With GFN1-xTB (tight binding), we obtain for AlGaPAs in Fmm2 a mean atomic volume of 22.2 Å^3/atom.

With r²SCAN+SOC, we obtain for ThCoGa4 in Cmcm (-4.5% uniaxial strain along [001]) a mean atomic volume of 17.4 Å^3/atom.

Calculations on BiRuO3 in R3m with GGA-PBE yield a mean atomic volume of 13.4 Å^3/atom.

Calculations on MgCdNF in P3m1 (+1.5% biaxial strain in the (0001) plane) with GGA-PBEsol yield a mean atomic volume of 15.5 Å^3/atom.